[r2SCAN] HfCu2 (P6/mmm), (10-11) surface, 6.7 Å film: average DOS within approximately ±0.2 eV of the Fermi level = 0.715 states/eV per atom
[HSE06] SrZn (Pnma): average DOS within approximately ±0.2 eV of the Fermi level = 0.683 states/eV per atom